With r2SCAN+rVV10, we obtain for Ba1 Br8 Ca2 Sn1 [P2/m, no. 10] an electrons per atom (filled shells, Ba 5p) of 6.0, a band centre from the valence band top (filled shells, Ba 5p) of -11.99 eV, an electrons per atom (filled shells, Sn 5s) of 2.0, a band centre from the valence band top (filled shells, Sn 5s) of -4.83 eV, an electrons per atom (filled shells, Sn 5p) of 1.4 and an electrons per atom (filled shells, Br 4p) of 5.7.